DFT results

We ran scalar-relativistic r2SCAN on a neutral Xe atom interacting with a neutral Pt atom in vacuum (pair energy minus the sum of the isolated-atom energies, lowest state found) (remark: not checked against measurements) and found that its interaction energy (0.4 Å apart) is 8905.3 eV, its interaction energy (0.45 Å apart) is 6214.8 eV, its interaction energy (0.5 Å apart) is 4494.5 eV, its interaction energy (0.6 Å apart) is 2513.0 eV, its interaction energy (0.7 Å apart) is 1454.1 eV and its interaction energy (0.8 Å apart) is 872.3 eV.
We ran LAK on r2SCAN geometries on InGaZnO4 (R3m) with Lu on 25% of the Ga sites (3.1×10²¹ cm⁻³) (crystal with Ga and Zn in separate layers, periodic array of neutral dopants, at the undoped r2SCAN lattice, no spin-orbit coupling) (remark: not checked against measurements) and found that its shift of the valence band edge on doping (aligned at the host's cores) is 0.009 eV, its spectral weight kept by the valence band edge is 96 %, its share of the valence band edge on Lu is 0.7 %, its shift of the conduction band edge on doping (aligned at the host's cores) is 0.180 eV, its spectral weight kept by the conduction band edge is 94 % and its share of the conduction band edge on Lu is 2.9 %.
We ran LAK ΔSCF on r2SCAN geometries on an O atom (neighbours Ga at 1.81 Å (which has 4 O), Zn at 1.93 Å (4 O), Zn at 1.95 Å (4 O); 3.37 Å from the defect) at an O vacancy holding one H (charge -1; as H on metal; the missing O was bonded to 2 Ga and 1 Zn; nearest metals Zn at 1.6 Å, Ga at 1.8 Å, Zn at 3.0 Å, Ga at 3.2 Å and Zn at 3.3 Å) in amorphous gallium zinc oxide with an atomic Ga:Zn ratio of 1:2 (remark: not checked against measurements; a learned potential made the glass; metals trap two of the electrons, and in HSE06 such forms are almost never as stable as charge +1; without the cell's charged background, about 0.2 eV higher per unit of positive charge) and found that its core-level O 1s binding-energy shift (relative to its element's mean in the defect-free film) is 0.23 eV.
When a freestanding (110)-oriented tetragonal ZrO2 (P42/nmc) thin film with a thickness of 6 cation layers (indexed with a = 3.6 Å, b = 3.6 Å, c = 5.2 Å, no adsorbates) is calculated with HSE06 on r2SCAN+rVV10 geometries (remark: not checked against measurements), the energy of the crystal that it was cut from relative to the bulk monoclinic (P21/c) phase is 95.3 meV per cation.
When the gas-phase dissociative electron attachment e⁻ + Si(tBu)F2 → Si(tBu)F + F⁻ is calculated with r2SCAN-D4//ωB97X-D3(BJ) (remark: not checked against measurements), the thermochemical threshold energy at 0 K is 2.23 eV.
When an inhibitor layer of bis(dimethylamino)dimethylsilane (bound by SiMe2(NMe2)2 + H* → SiC4H12N* + C2H7N) on a-SiO2 with a surface OH coverage of 4.1 per nm² (simulation cell cross-section 1.45 nm²) is calculated with rev-vdW-DF2//r2SCAN+rVV10 (remark: r2SCAN+rVV10 missed its lab check on layers' densities and losses; one patch of a glass that a learned potential made; the slab has a lower form), the saturation coverage (until sites run out or further molecules gain over 0.7 eV less than the first) is 2.1 molecules per nm².
When an In atom (with a share of the trapped electrons; neighbours O at 2.08, 2.19 and 2.37 Å; nearest metal Ga at 2.71 Å; 2.96 Å from the defect) at an O vacancy holding one H (charge -1; as H on metal; the missing O was bonded to 1 In and 2 Ga; nearest metals Ga at 1.8 Å, Ga at 2.0 Å, Ga at 2.8 Å, In at 3.0 Å and Zn at 3.3 Å) in non-crystalline In–Ga–Zn oxide with [In]:[Ga]:[Zn] = 1:3:2 is calculated with r2SCAN ΔSCF (remark: not checked against measurements; a learned potential made the glass; metals trap two of the electrons, and in HSE06 such forms are almost never as stable as charge +1; includes a lasting rearrangement of the glass; without the cell's charged background, about 0.2 eV higher per unit of positive charge), the core-level In 3d binding-energy shift (relative to its element's mean in the defect-free film) is -0.28 eV.
We ran scalar-relativistic PBE0 on a neutral S atom interacting with a neutral Mn atom in vacuum (pair energy minus the sum of the isolated-atom energies, lowest state found) (remark: not checked against measurements) and found that its interaction energy (1.8 Å apart) is -2.344 eV.
When the adsorbed product of the step Si-H* + Hf(MeCp)2Me(OMe) → Si-Hf(MeCp)2(OMe)* + CH4 on dimerized Si(100) (2×1) with a monolayer of H, one on each dimer atom (surface coverage 0.85 nm⁻²) is calculated with r2SCAN on r2SCAN+rVV10 geometries (remark: the product may have lower forms), the shift of the vacuum level by the adsorbate (relative to the adsorbate-free surface) is -1.18 eV.
We ran ωB97M(2)//PBE0-D3(BJ) on the gas-phase reaction GeH3(iBu) → GeH4 + Me2C=CH2 (remark: not checked against measurements) and found that its activation enthalpy at 298 K (one step) is 376.1 kJ/mol.
We ran rev-vdW-DF2 on r2SCAN+rVV10 geometries on the reaction Si-N + HBr → Si-Br + H-N of one molecule with one Si-N bond in Si2N2O glass (for one 1.73 Å bond between the attacked Si (bound to 1 O, 3 N) and the leaving N (bound to 3 Si, at 93° and 156° to the bond), selected for a low-energy transition state) (remark: the same calculation in r2SCAN+rVV10 missed its lab check on reaction energies; a learned potential made the glass; the attacked bond doesn't fully break) and found that its reaction energy (from the free gas and the empty glass, negative if favourable) is 0.35 eV.
We ran r2SCAN-D4//PBE0-D3(BJ) on the gas-phase reaction Hf(NHtBu)(OMe)3 → Hf(NH2)(OMe)3 + Me2C=CH2 (remark: not checked against measurements) and found that its reaction enthalpy at 298 K is 68.2 kJ/mol.
We ran r2SCAN-D4//ωB97X-D3(BJ) on the dissociative (e,2e) reaction of gas-phase SiClBrI2 leading to neutral SiBrI2 and the Cl⁺ ion (remark: not checked against measurements) and found that its thermochemical threshold energy at 0 K is 17.24 eV.
When the aqueous equilibrium HS⁻ ⇌ S²⁻ + H⁺ (ligand, in any protonation state: sulfide) is calculated with DLPNO-CCSD(T)/CBS//B3LYP-D4 plus ωB97M-V/SMD solvation with no outer waters and a literature proton hydration energy (remark: the same calculation in ωB97M-V/SMD missed its lab check; the method's mean absolute error on like measurements is 3.2 log units), the pKa at 25 °C is 39.5.
We ran r2SCAN + transition-state theory with r2SCAN vibrations on V_Cu-V_Al divacancy in Cu2Al3 intermetallic (space group #164) (remark: this method missed its lab check on diffusion in compounds; its lowest form is 2 × Cu vacancy plus Cu on Al's site; a lower path may exist) and found that its log10 of the defect's own diffusion coefficient in cm²/s at 300 °C (in the basal plane) is -10.8.
We ran r2SCAN ΔSCF on HSE06 geometries on an O atom (bonded to 1 Si at 1.65 Å and 2 In at 2.17 to 2.18 Å; 3.1 Å from the defect's centre; 0.1 Å into the amorphous InGaZnO4 from the interface) at an O vacancy with added N (charge +4; spin moment 1 μB; 0.4 Å into the amorphous SiO2 from the interface) in a stack of all-amorphous SiO2-on-InGaZnO4 stack (remark: atoms' shifts narrowly missed their lab check; one small model of the interface; the mean of any spin-split line; includes a wider rearrangement of the stack; atoms move off their sites; the passivant doesn't stay bonded at the defect) and found that its core-level O 1s binding-energy shift (relative to the same atom without the defect) is 1.90 eV.